First-principles data

Q: What does r2SCAN give for Hf_Ge in diamond-cubic germanium (Fd-3m, cubic) (at the measured lattice, charge 0, atom: Ge with 3 Ge at 2.44 Å and 1 Hf at 2.60 Å, 2.6 Å from the defect)?
A: The Bader charge of Ge (ground state) is -0.41 e and the change in the Bader charge of Ge (from the perfect crystal) is -0.41 e.